Calculated properties

[G0W0@ωB97X-D3(BJ)//ωB97X-D3(BJ)] gaseous Pt(CO)2, name: dicarbonylplatinum (remark: not checked against measurements): binding energy of occupied level 1 counted down from the HOMO, degenerate levels counted once = 8.8 eV, binding energy of occupied level 2 counted down from the HOMO, degenerate levels counted once = 8.9 eV, binding energy of occupied level 3 counted down from the HOMO, degenerate levels counted once = 10.2 eV, binding energy of occupied level 4 counted down from the HOMO, degenerate levels counted once = 15.1 eV, binding energy of occupied level 5 counted down from the HOMO, degenerate levels counted once = 16.7 eV, binding energy of occupied level 6 counted down from the HOMO, degenerate levels counted once = 17.8 eV